Relaxed structures from a DFT study of La on Hf's site in a stack of monoclinic HfO2(010) between Mo(110) electrodes

They can include metastable forms and reference structures, such as a clean host or a free molecule. Learned potentials proposed many of the starting structures, and made any amorphous part.

A periodic cell (Hf55LaMo75O112), relaxed in r2SCAN:
243
Lattice="10.59 0 0 -1.6816 10.0883 0 0.6864 0.2743 29.7696" pbc="T T T"
Mo 1.231 3.588 0.024
Mo 6.795 7.618 0.016
Mo 9.128 2.891 0.059
Mo 1.382 6.312 0.108
Mo 1.674 8.895 0.066
Mo 8.99 0.202 0.162
Mo 6.671 5.003 0.157
Mo 4.941 0.584 2.128
Mo 5.15 3.261 2.145
Mo 2.718 5.289 2.14
Mo 3 7.981 2.148
Mo 7.594 1.232 2.166
Mo -0.22 1.914 2.231
Mo 2.443 2.591 2.189
Mo 7.896 3.957 2.179
Mo -0.048 4.598 2.198
Mo 5.381 5.936 2.177
Mo 8.139 6.674 2.201
Mo 0.236 7.258 2.195
Mo 5.685 8.645 2.16
Mo 8.428 9.338 2.2
Mo 0.526 9.989 2.172
Mo 8.837 0.231 4.4
Mo 0.971 0.91 4.391
Mo 3.682 1.59 4.364
Mo 6.393 2.265 4.366
Mo 9.097 2.927 4.407
Mo 1.227 3.603 4.379
Mo 3.925 4.275 4.368
Mo 6.638 4.954 4.389
Mo 9.354 5.611 4.423
Mo 1.47 6.273 4.376
Mo 4.195 6.963 4.37
Mo 6.913 7.635 4.374
Mo -0.975 8.311 4.426
Mo 1.743 8.978 4.351
Mo 4.445 9.653 4.388
Mo 2.931 7.95 6.531
Mo 4.914 0.549 6.56
Mo 7.625 1.255 6.575
Mo 10.317 1.911 6.597
Mo 2.484 2.599 6.58
Mo 5.172 3.277 6.584
Mo 7.873 3.946 6.631
Mo -0.006 4.616 6.61
Mo 2.681 5.289 6.563
Mo 5.433 5.977 6.597
Mo 0.264 7.316 6.597
Mo 5.659 8.643 6.622
Mo 8.375 9.315 6.632
Mo 0.516 10.019 6.597
Mo 8.08 6.602 6.675
Mo 4.004 7.034 8.643
Mo 1.121 0.856 8.73
Mo 6.334 2.247 8.664
Mo 9.158 2.838 8.732
Mo 1.338 3.514 8.729
Mo 9.479 5.593 8.742
Mo 1.754 8.988 8.713
Mo 4.494 9.698 8.749
Mo 8.752 0.188 8.786
Mo 3.804 1.683 8.845
Mo 3.901 4.364 8.772
Mo -1.029 8.28 8.762
Mo 6.376 5.042 8.915
Mo 1.389 6.198 8.937
Mo 6.982 7.632 8.938
O 3.41 8.536 10.193
O 0.198 9.368 10.153
O 6.86 3.508 10.326
O 9.408 4.205 10.341
O 9.032 1.452 10.493
O 6.665 6.291 10.69
O 3.538 1.62 10.852
O 1.468 6.474 10.999
Hf -0.008 2.64 11.309
Hf 4.946 7.536 11.319
Hf 5.257 2.672 11.387
Hf -0.31 7.475 11.356
Hf 2.637 4.86 11.583
Hf 7.91 4.837 11.696
Hf 2.18 9.922 11.658
Hf 7.484 9.903 11.782
O 0.266 0.842 12.258
O 5.551 0.926 12.298
O 9.664 5.875 12.343
O 4.336 5.957 12.343
O 1.367 3.38 12.568
O 0.746 8.683 12.599
O 3.598 8.64 12.701
O 6.124 8.551 12.672
O 9.268 3.447 12.847
O 4 3.543 12.809
O 6.614 3.556 12.822
O 8.719 8.481 12.774
O 8.174 0.892 13.217
O 2.95 0.852 13.314
O 7.177 5.913 13.303
O 1.931 5.493 13.402
Hf 0.084 4.84 13.892
Hf 5.393 4.923 13.913
Hf -0.505 9.906 13.872
Hf 4.773 9.925 13.884
La 2.159 7.551 14.193
Hf 2.751 2.629 14.29
Hf 8.038 2.635 14.347
Hf 7.326 7.656 14.314
O 0.982 1.596 14.86
O 6.3 1.598 14.925
O -0.034 6.577 14.874
O 5.363 6.722 14.864
O 8.704 9.04 15.309
O 4.162 4.017 15.355
O 9.44 3.976 15.377
O 6.109 9.048 15.397
O 3.53 9.152 15.448
O 1.494 3.964 15.485
O 6.792 4.042 15.463
O 0.685 9.1 15.485
O 8.95 1.568 15.842
O 3.64 1.615 15.867
O 8.038 6.647 15.919
O 2.837 6.634 16.14
Hf 0.133 2.6 16.478
Hf 5.414 2.616 16.488
Hf 4.625 7.643 16.54
Hf -0.68 7.654 16.458
Hf 8.134 4.871 16.93
Hf 2.042 9.905 16.885
Hf 7.34 9.902 16.895
Hf 2.856 4.835 16.953
O 10.793 0.835 17.51
O 4.726 5.842 17.537
O 9.942 5.88 17.523
O 5.474 0.89 17.571
O 1.428 3.446 17.98
O 6.738 3.463 17.964
O 9.381 3.458 18.026
O 0.628 8.483 17.962
O 5.916 8.52 17.959
O 8.557 8.508 18.02
O 4.093 3.457 18.069
O 3.273 8.535 18.082
O 8.127 0.841 18.437
O 2.84 0.832 18.451
O 2.025 5.84 18.548
O 7.314 5.873 18.506
Hf 5.521 4.848 19.101
Hf 0.213 4.861 19.072
Hf -0.606 9.889 19.051
Hf 4.669 9.913 19.077
Hf 2.791 2.586 19.514
Hf 8.101 2.598 19.493
Hf 1.959 7.64 19.511
Hf 7.256 7.647 19.504
O 1.031 1.551 20.123
O 0.169 6.62 20.128
O 5.469 6.619 20.143
O 6.333 1.564 20.159
O 9.514 3.993 20.53
O 8.673 9.025 20.52
O 4.224 3.99 20.582
O 6.876 3.983 20.642
O 0.727 9.031 20.639
O 3.38 9.037 20.576
O 6.02 9.027 20.646
O 1.575 3.98 20.654
O 8.988 1.56 21.015
O 3.67 1.572 21.069
O 2.814 6.619 21.095
O 8.11 6.614 21.06
Hf 0.165 2.606 21.649
Hf 5.458 2.6 21.672
Hf -0.708 7.647 21.655
Hf 4.593 7.629 21.685
Hf 2.881 4.857 22.121
Hf 8.162 4.85 22.095
Hf 2.016 9.888 22.097
Hf 7.307 9.897 22.071
O 5.468 0.85 22.743
O 10.78 0.828 22.685
O 4.665 5.868 22.746
O 9.946 5.869 22.693
O 9.404 3.433 23.144
O 1.485 3.478 23.15
O 6.767 3.45 23.143
O 0.56 8.52 23.152
O 5.843 8.495 23.184
O 8.495 8.49 23.182
O 4.127 3.467 23.274
O 3.205 8.506 23.253
O 8.111 0.795 23.616
O 2.892 0.792 23.698
O 2.036 5.892 23.711
O 7.306 5.879 23.689
Hf 0.222 4.881 24.23
Hf -0.7 9.906 24.241
Hf 5.545 4.837 24.294
Hf 4.6 9.905 24.263
Hf 8.177 2.564 24.645
Hf 2.852 2.571 24.678
Hf 1.857 7.67 24.708
Hf 7.192 7.666 24.683
O 1.081 1.607 25.173
O 0.092 6.651 25.251
O 6.422 1.51 25.364
O 5.41 6.599 25.359
O 9.537 4.005 25.578
O 8.526 9.075 25.653
O 6.945 3.894 25.786
O 4.323 4.042 25.846
O 3.234 9.07 25.784
O 1.626 3.937 25.91
O 0.565 8.989 25.877
O 5.878 8.993 25.896
O 9.25 1.498 26.093
O 3.887 1.685 26.252
O 2.689 6.666 26.348
O 7.993 6.694 26.318
Hf 4.453 7.668 26.803
Hf 0.345 2.566 26.889
Hf 9.738 7.688 26.862
Hf 5.699 2.571 26.976
Hf 8.297 4.834 27.152
Hf 2.971 4.862 27.191
Hf 7.008 10.062 27.209
Hf 1.572 10.15 27.223
O 1.508 1.027 27.606
O 10.046 5.829 27.632
O 7.205 1.314 27.915
O 9.342 3.261 27.928
O 4.546 5.993 28.059
O 6.657 4.1 28.29
O 8.519 9.062 28.313
O 4.957 0.327 28.394
Mo 1.706 1.286 29.632
Mo 10.055 6.013 29.619
Mo 5.037 9.983 29.557
Mo 7.173 2.491 29.745
Mo 4.564 4.484 29.665
Mo 4.983 7.292 29.71
Mo -0.291 8.575 29.701
Mo 4.342 1.877 29.766

A periodic cell (Hf55LaMo75O112), relaxed in r2SCAN:
243
Lattice="10.59 0 0 -1.6816 10.0883 0 0.6864 0.2743 29.7696" pbc="T T T"
Mo 3.646 1.596 0.002
Mo 1.217 3.58 0.029
Mo 6.784 7.611 0.021
Mo 9.116 2.882 0.062
Mo 1.372 6.303 0.116
Mo 1.661 8.886 0.073
Mo 8.977 0.193 0.169
Mo 6.662 4.994 0.161
Mo 4.928 0.575 2.134
Mo 2.704 5.281 2.147
Mo 7.58 1.223 2.171
Mo -0.234 1.905 2.236
Mo 2.43 2.581 2.194
Mo 5.137 3.253 2.151
Mo 7.882 3.947 2.185
Mo -0.062 4.588 2.204
Mo 5.368 5.928 2.182
Mo 8.125 6.665 2.206
Mo 0.223 7.248 2.202
Mo 2.988 7.973 2.154
Mo 5.672 8.635 2.166
Mo 8.415 9.329 2.207
Mo 0.513 9.979 2.177
Mo 8.821 0.222 4.405
Mo 0.958 0.902 4.396
Mo 3.667 1.581 4.37
Mo 6.379 2.256 4.372
Mo 9.083 2.917 4.412
Mo 1.212 3.593 4.384
Mo 3.911 4.265 4.374
Mo 6.623 4.943 4.395
Mo 9.34 5.601 4.428
Mo 1.457 6.265 4.383
Mo 4.181 6.953 4.376
Mo 6.898 7.624 4.379
Mo -0.989 8.302 4.431
Mo 1.73 8.969 4.357
Mo 4.429 9.643 4.395
Mo 2.915 7.941 6.543
Mo 4.899 0.539 6.567
Mo 7.61 1.247 6.582
Mo 10.302 1.903 6.601
Mo 2.47 2.589 6.588
Mo 5.155 3.267 6.591
Mo 7.858 3.937 6.637
Mo -0.02 4.607 6.614
Mo 2.666 5.282 6.568
Mo 5.417 5.968 6.602
Mo 0.248 7.308 6.602
Mo 5.644 8.634 6.628
Mo 8.358 9.306 6.633
Mo 0.501 10.01 6.604
Mo 8.063 6.591 6.677
Mo 1.101 0.845 8.733
Mo 6.321 2.237 8.669
Mo 9.148 2.828 8.74
Mo 1.326 3.504 8.732
Mo 9.468 5.584 8.745
Mo 3.991 7.024 8.654
Mo 1.737 8.991 8.731
Mo 8.738 0.182 8.791
Mo 3.89 4.358 8.778
Mo -1.052 8.267 8.76
Mo 4.48 9.687 8.754
Mo 3.792 1.669 8.862
Mo 6.362 5.034 8.92
Mo 1.379 6.196 8.936
Mo 6.966 7.623 8.939
O 0.145 9.367 10.145
O 3.406 8.521 10.203
O 6.864 3.503 10.325
O 9.408 4.202 10.343
O 9.033 1.452 10.497
O 6.658 6.285 10.693
O 3.535 1.633 10.868
O 1.465 6.467 10.997
Hf -0.004 2.644 11.313
Hf 4.955 7.542 11.325
Hf 5.26 2.681 11.392
Hf -0.304 7.48 11.354
Hf 2.643 4.865 11.585
Hf 7.914 4.843 11.697
Hf 2.202 9.928 11.653
Hf 7.492 9.906 11.785
O 0.273 0.848 12.26
O 5.565 0.934 12.296
O 9.668 5.88 12.342
O 4.34 5.963 12.348
O 1.372 3.388 12.568
O 0.763 8.692 12.586
O 3.614 8.648 12.706
O 6.136 8.555 12.676
O 9.274 3.452 12.849
O 4.006 3.551 12.816
O 6.62 3.564 12.823
O 8.732 8.486 12.775
O 8.185 0.897 13.222
O 2.961 0.857 13.32
O 7.186 5.92 13.305
O 1.936 5.503 13.403
Hf 0.09 4.849 13.892
Hf 5.4 4.931 13.916
Hf -0.491 9.913 13.87
Hf 4.784 9.932 13.888
La 2.169 7.561 14.192
Hf 2.76 2.633 14.293
Hf 8.047 2.643 14.35
Hf 7.337 7.663 14.317
O 0.99 1.601 14.86
O 6.308 1.606 14.926
O -0.027 6.586 14.872
O 5.374 6.73 14.867
O 8.714 9.047 15.31
O 4.172 4.024 15.359
O 9.449 3.984 15.379
O 6.119 9.056 15.399
O 1.503 3.971 15.486
O 6.802 4.049 15.465
O 0.695 9.107 15.486
O 3.539 9.16 15.451
O 8.959 1.576 15.846
O 3.648 1.623 15.872
O 8.046 6.655 15.922
O 2.846 6.641 16.139
Hf 0.142 2.607 16.479
Hf 5.423 2.623 16.491
Hf 4.634 7.65 16.541
Hf -0.671 7.662 16.459
Hf 8.143 4.878 16.931
Hf 2.052 9.912 16.887
Hf 7.35 9.91 16.896
Hf 2.865 4.841 16.954
O 10.803 0.843 17.512
O 4.735 5.85 17.539
O 9.952 5.888 17.524
O 5.483 0.897 17.572
O 1.437 3.453 17.982
O 6.747 3.47 17.966
O 9.391 3.465 18.028
O 0.637 8.49 17.963
O 5.926 8.528 17.961
O 8.566 8.515 18.023
O 4.102 3.465 18.071
O 3.282 8.543 18.084
O 8.137 0.848 18.44
O 2.85 0.839 18.455
O 2.034 5.848 18.549
O 7.323 5.88 18.508
Hf 0.222 4.869 19.073
Hf 5.53 4.855 19.103
Hf -0.597 9.896 19.053
Hf 4.678 9.92 19.079
Hf 2.799 2.593 19.516
Hf 8.11 2.606 19.495
Hf 1.967 7.648 19.512
Hf 7.264 7.655 19.506
O 1.039 1.558 20.124
O 0.177 6.627 20.13
O 5.478 6.626 20.145
O 6.341 1.571 20.161
O 9.523 4 20.532
O 8.681 9.033 20.522
O 4.232 3.997 20.585
O 6.884 3.99 20.644
O 0.735 9.038 20.642
O 3.388 9.043 20.578
O 6.028 9.034 20.648
O 1.583 3.987 20.656
O 8.996 1.567 21.018
O 3.678 1.579 21.071
O 2.822 6.625 21.096
O 8.118 6.621 21.062
Hf 0.172 2.612 21.651
Hf 5.466 2.606 21.673
Hf 4.6 7.635 21.686
Hf -0.7 7.653 21.657
Hf 2.888 4.863 22.123
Hf 8.17 4.857 22.096
Hf 2.023 9.895 22.099
Hf 7.314 9.904 22.073
O 10.787 0.833 22.687
O 5.476 0.855 22.744
O 4.671 5.875 22.749
O 9.953 5.876 22.696
O 9.411 3.44 23.147
O 6.775 3.455 23.144
O 1.492 3.483 23.153
O 0.566 8.525 23.155
O 5.849 8.5 23.187
O 8.502 8.496 23.185
O 4.134 3.472 23.276
O 3.211 8.512 23.255
O 8.118 0.8 23.619
O 2.899 0.797 23.701
O 2.041 5.898 23.713
O 7.311 5.885 23.69
Hf 0.227 4.886 24.232
Hf -0.695 9.911 24.244
Hf 5.551 4.841 24.295
Hf 4.605 9.909 24.266
Hf 8.182 2.57 24.645
Hf 2.857 2.577 24.68
Hf 1.862 7.675 24.711
Hf 7.197 7.671 24.685
O 1.086 1.611 25.176
O 0.098 6.654 25.256
O 6.425 1.516 25.364
O 5.416 6.602 25.363
O 9.541 4.008 25.582
O 8.531 9.078 25.657
O 6.948 3.9 25.785
O 4.326 4.044 25.847
O 3.239 9.071 25.787
O 1.629 3.941 25.912
O 0.568 8.992 25.881
O 5.881 8.996 25.9
O 9.251 1.502 26.097
O 3.889 1.687 26.257
O 2.694 6.666 26.349
O 7.998 6.696 26.319
Hf 4.456 7.668 26.804
Hf 0.347 2.571 26.891
Hf 9.74 7.689 26.865
Hf 5.703 2.577 26.975
Hf 8.299 4.835 27.156
Hf 2.974 4.864 27.195
Hf 7.009 10.066 27.213
Hf 1.568 10.156 27.228
O 1.5 1.025 27.61
O 10.045 5.831 27.639
O 7.196 1.307 27.918
O 9.343 3.261 27.93
O 4.548 5.989 28.061
O 6.66 4.091 28.29
O 8.512 9.056 28.319
O 4.948 0.314 28.404
Mo 1.695 1.28 29.637
Mo 10.044 6.007 29.628
Mo 5.027 9.974 29.561
Mo 4.553 4.476 29.672
Mo 4.97 7.282 29.716
Mo -0.305 8.569 29.709
Mo 7.159 2.485 29.75

A periodic cell (Hf55LaMo75O112), relaxed in HSE06:
243
Lattice="10.59 0 0 -1.6816 10.0883 0 0.6864 0.2743 29.7696" pbc="T T T"
Mo 3.625 1.609 0.026
Mo 6.438 2.228 0.006
Mo 9.097 2.858 0.076
Mo 1.213 3.564 0.075
Mo 6.766 7.63 0.056
Mo 1.634 8.887 0.121
Mo 8.966 0.204 0.199
Mo 6.644 4.989 0.177
Mo 1.327 6.324 0.165
Mo 4.909 0.577 2.15
Mo 7.55 1.226 2.182
Mo 2.411 2.571 2.213
Mo 5.114 3.255 2.16
Mo 7.862 3.956 2.182
Mo -0.085 4.582 2.216
Mo 2.683 5.284 2.165
Mo 5.349 5.928 2.19
Mo 8.102 6.671 2.221
Mo 0.197 7.24 2.221
Mo 2.97 7.973 2.168
Mo 5.655 8.639 2.18
Mo 8.389 9.338 2.22
Mo 0.49 9.979 2.19
Mo -0.256 1.907 2.252
Mo 8.799 0.223 4.407
Mo 0.94 0.902 4.395
Mo 3.646 1.58 4.374
Mo 6.363 2.26 4.371
Mo 9.056 2.914 4.413
Mo 1.196 3.595 4.384
Mo 3.887 4.264 4.375
Mo 6.6 4.941 4.392
Mo 9.316 5.594 4.426
Mo 1.439 6.263 4.388
Mo 4.165 6.953 4.376
Mo 6.877 7.625 4.371
Mo -1.009 8.304 4.439
Mo 1.711 8.967 4.356
Mo 4.409 9.642 4.402
Mo 2.893 7.938 6.54
Mo 4.886 0.538 6.552
Mo 7.588 1.244 6.582
Mo 10.281 1.901 6.583
Mo 2.449 2.589 6.584
Mo 5.137 3.261 6.586
Mo 7.841 3.93 6.622
Mo -0.038 4.606 6.595
Mo 2.649 5.284 6.555
Mo 5.402 5.968 6.586
Mo 0.232 7.306 6.585
Mo 5.62 8.633 6.615
Mo 8.333 9.305 6.618
Mo 0.486 10.013 6.605
Mo 8.039 6.576 6.667
Mo 6.279 2.243 8.647
Mo 3.974 7.025 8.627
Mo 8.724 0.181 8.746
Mo 1.087 0.819 8.702
Mo 9.155 2.823 8.715
Mo 1.306 3.484 8.687
Mo 3.881 4.368 8.737
Mo 9.463 5.563 8.706
Mo -1.076 8.251 8.709
Mo 1.726 8.993 8.725
Mo 4.449 9.668 8.721
Mo 3.794 1.661 8.862
Mo 6.329 5.021 8.912
Mo 1.361 6.19 8.901
Mo 6.953 7.616 8.9
O 0.071 9.361 10.075
O 3.408 8.49 10.169
O 6.853 3.511 10.29
O 9.395 4.194 10.312
O 9.056 1.444 10.454
O 6.646 6.278 10.649
O 3.549 1.635 10.854
O 1.444 6.446 10.943
Hf -0.007 2.653 11.291
Hf -0.296 7.483 11.31
Hf 4.963 7.536 11.301
Hf 5.264 2.686 11.374
Hf 2.643 4.873 11.558
Hf 2.234 9.934 11.636
Hf 7.917 4.854 11.669
Hf 7.494 9.914 11.763
O 0.261 0.868 12.256
O 5.565 0.944 12.3
O 9.664 5.896 12.318
O 4.345 5.966 12.332
O 1.365 3.412 12.549
O 0.774 8.696 12.539
O 3.619 8.649 12.691
O 6.139 8.562 12.656
O 9.272 3.472 12.83
O 4.004 3.56 12.799
O 6.623 3.576 12.8
O 8.735 8.509 12.757
O 8.185 0.902 13.199
O 2.961 0.853 13.3
O 7.179 5.931 13.272
O 1.921 5.544 13.351
Hf -0.483 9.918 13.847
Hf 0.099 4.861 13.867
Hf 5.408 4.937 13.898
Hf 4.796 9.933 13.876
La 2.162 7.578 14.187
Hf 2.774 2.627 14.282
Hf 8.058 2.644 14.336
Hf 7.344 7.664 14.303
O 1.013 1.598 14.856
O 6.334 1.602 14.927
O -0.007 6.589 14.868
O 5.403 6.725 14.868
O 4.19 4.018 15.348
O 8.725 9.042 15.299
O 9.466 3.982 15.364
O 6.132 9.054 15.386
O 3.55 9.152 15.441
O 1.523 3.97 15.463
O 6.819 4.042 15.452
O 0.704 9.104 15.473
O 8.982 1.577 15.826
O 3.671 1.621 15.854
O 8.069 6.652 15.901
O 2.874 6.633 16.106
Hf -0.665 7.663 16.449
Hf 0.154 2.609 16.464
Hf 5.435 2.622 16.483
Hf 4.641 7.648 16.532
Hf 2.879 4.845 16.946
Hf 8.157 4.881 16.923
Hf 2.061 9.915 16.882
Hf 7.361 9.915 16.887
O 10.8 0.851 17.514
O 9.949 5.894 17.528
O 5.48 0.899 17.575
O 4.727 5.855 17.55
O 1.447 3.462 17.972
O 6.756 3.477 17.961
O 9.399 3.473 18.021
O 0.642 8.499 17.959
O 5.931 8.534 17.957
O 8.571 8.526 18.016
O 4.111 3.47 18.066
O 3.286 8.548 18.077
O 2.847 0.844 18.44
O 8.135 0.853 18.425
O 2.03 5.855 18.528
O 7.319 5.885 18.491
Hf -0.588 9.9 19.049
Hf 0.234 4.87 19.068
Hf 5.542 4.857 19.101
Hf 4.689 9.921 19.076
Hf 2.81 2.591 19.515
Hf 8.121 2.603 19.491
Hf 1.976 7.645 19.511
Hf 7.274 7.652 19.503
O 1.063 1.555 20.134
O 0.202 6.621 20.141
O 6.366 1.565 20.17
O 5.504 6.62 20.158
O 9.538 3.992 20.531
O 8.695 9.025 20.522
O 4.247 3.988 20.588
O 6.899 3.981 20.643
O 0.749 9.03 20.644
O 3.403 9.034 20.578
O 6.043 9.026 20.649
O 1.599 3.978 20.656
O 9.019 1.562 21.009
O 8.145 6.614 21.05
O 3.705 1.572 21.06
O 2.848 6.618 21.085
Hf 0.181 2.609 21.654
Hf 5.477 2.6 21.677
Hf -0.69 7.65 21.66
Hf 4.611 7.632 21.69
Hf 2.9 4.864 22.128
Hf 8.181 4.858 22.099
Hf 2.036 9.895 22.103
Hf 7.327 9.905 22.076
O 10.785 0.837 22.703
O 9.95 5.88 22.716
O 5.476 0.858 22.765
O 4.668 5.877 22.764
O 6.783 3.459 23.15
O 9.419 3.446 23.151
O 1.499 3.489 23.163
O 0.575 8.526 23.165
O 5.856 8.506 23.197
O 8.509 8.502 23.188
O 4.14 3.477 23.287
O 3.219 8.518 23.259
O 8.123 0.802 23.621
O 2.893 0.801 23.692
O 2.037 5.902 23.708
O 7.307 5.889 23.681
Hf 0.239 4.887 24.24
Hf 5.564 4.841 24.302
Hf -0.682 9.908 24.252
Hf 4.62 9.908 24.279
Hf 2.866 2.569 24.692
Hf 8.196 2.564 24.656
Hf 1.88 7.674 24.724
Hf 7.211 7.67 24.697
O 1.105 1.601 25.198
O 0.127 6.648 25.288
O 6.459 1.508 25.393
O 5.444 6.593 25.383
O 9.561 3.993 25.592
O 8.558 9.058 25.667
O 6.963 3.897 25.787
O 3.272 9.044 25.794
O 1.65 3.922 25.935
O 4.341 4.036 25.87
O 0.593 8.994 25.897
O 5.902 8.986 25.92
O 9.255 1.494 26.128
O 3.917 1.666 26.256
O 2.73 6.647 26.345
O 8.028 6.683 26.312
Hf 4.477 7.648 26.823
Hf 0.359 2.555 26.912
Hf 9.753 7.686 26.874
Hf 5.715 2.59 26.989
Hf 8.318 4.828 27.166
Hf 2.984 4.858 27.221
Hf 6.979 10.081 27.258
Hf 1.571 10.167 27.261
O 1.509 1.016 27.64
O 10.042 5.838 27.674
O 7.165 1.299 27.965
O 9.376 3.274 27.951
O 4.541 5.98 28.102
O 6.705 4.077 28.291
O 8.484 9.092 28.369
O 4.929 0.29 28.471
Mo 10.015 6.034 29.643
Mo 4.989 9.979 29.599
Mo 1.689 1.287 29.657
Mo 4.497 4.498 29.731
Mo -0.349 8.558 29.725
Mo 4.958 7.289 29.756
